First-principles data

According to r²SCAN+rVV10, AgInSSe (Cc) has a highest mode slope of 8.4 cm-1/GPa, a highest mode Gruneisen parameter of 1.36, a least Gruneisen parameter of modes from 50 cm-1 of -0.7 and a bulk modulus of 51 GPa.
According to r²SCAN with spin–orbit coupling, holes in Li6TeO6 (R-3) (remark: The holes are so heavy that they may hop rather than move in bands, which the calculation assumes) has a Seebeck coefficient at 300 K (doping 1e+18 per cm³) of 829 μV/K, a Seebeck coefficient at 300 K (doping 1e+19 per cm³) of 630 μV/K, a Seebeck coefficient at 300 K (doping 1e+20 per cm³) of 432 μV/K and a Seebeck coefficient at 300 K (doping 1e+21 per cm³) of 231 μV/K.
According to HSE06 with spin–orbit coupling, electrons in Mg2HgZnS4 (I-42m) has a Seebeck coefficient at 900 K (doping 1e+18 per cm³) of -451 μV/K, a Seebeck coefficient at 900 K (doping 1e+19 per cm³) of -258 μV/K and a Seebeck coefficient at 900 K (doping 1e+20 per cm³) of -99 μV/K.
At the r²SCAN with spin–orbit coupling level, Zr2TiNi2Pd2As4 (Pm) (remark: The undoped crystal's own electrons and holes change the coefficient by 10 μV/K or more up to 10²⁰ per cm³ at 300 K, up to 10²¹ at 600 K and up to 10²¹ at 900 K, and the second set's often at heavier doping and lower temperature too. Those values, of which some even have their sign reversed, hang on the overlap, and on giving electrons and holes the same relaxation time. r2SCAN can close a real gap. HSE06 gives these bands no gap) shows a undoped conductivity over relaxation time (third, 300 K) of 7.6 ×10¹⁸ per Ω m s, a undoped conductivity over relaxation time (third, 600 K) of 11 ×10¹⁸ per Ω m s and a undoped conductivity over relaxation time (third, 900 K) of 13 ×10¹⁸ per Ω m s.
At the r²SCAN level, Ag2Cr2TiS6 (P-31m) (remark: without LO-TO splitting) shows a top optical phonon of 347 cm-1.
According to r²SCAN+rVV10, F8Sb2Zn (C2/m) (remark: without LO-TO splitting) has a top optical phonon of 548 cm-1.
According to r²SCAN, Ca6N5V (P6_3/mcm) has a rms displacement along one axis at 298 K (Ca) of 0.100 Å, a rms displacement along one axis at 298 K (V) of 0.076 Å and a rms displacement along one axis at 298 K (N) of 0.103 Å.
At the r²SCAN level, Ba3Gd4O9 (R32) shows a percent change of axes for 1 percent of volume (a) of 0.32 and a percent change of axes for 1 percent of volume (c) of 0.35.
According to r²SCAN with spin–orbit coupling, electrons in CaAu2F12 (P-4m2) has a Seebeck coefficient at 900 K (doping 1e+18 per cm³) of -768 μV/K, a Seebeck coefficient at 900 K (doping 1e+19 per cm³) of -569 μV/K, a Seebeck coefficient at 900 K (doping 1e+20 per cm³) of -372 μV/K and a Seebeck coefficient at 900 K (doping 1e+21 per cm³) of -183 μV/K.
According to r²SCAN, O9Sr3W2 (C2/c) has a percent change of axes for 1 percent of volume (a) of 0.25, a percent change of axes for 1 percent of volume (b) of 0.39 and a percent change of axes for 1 percent of volume (c) of 0.35.
At the r²SCAN level, CdO2S2Sr2Zn (P3m1) shows a mean on site force constant (Sr) of 114 N/m, a mean on site force constant (Cd) of 121 N/m, a mean on site force constant (Zn) of 123 N/m, a mean on site force constant (O) of 146 N/m and a mean on site force constant (S) of 103 N/m.
According to r²SCAN, Y2GeO5 (Pnma) (at 600 K) has a lattice thermal conductivity within one 100 nm grain (a) of 2.6 W/(m K), a lattice thermal conductivity within one 100 nm grain (b) of 4.5 W/(m K) and a lattice thermal conductivity within one 100 nm grain (c) of 2.5 W/(m K).